Calculated properties

| compound | system | method | remark | vacuum level at the polarization's positive face minus that at its negative face [eV] | change in ionisation energy from the bare film (from the bulk band edge, mean of both faces) [eV] |
|---|---|---|---|---|---|
| freestanding ZrO2 membrane with (111) faces and 5 cation layers, derived from the polar oIII polymorph (Pca2_1) | polar axis c, with 1 × (3 O replaced by 2 N) on each face per 46 Å² cell | r2SCAN+rVV10 | not checked against measurements | -1.06 | -0.93 |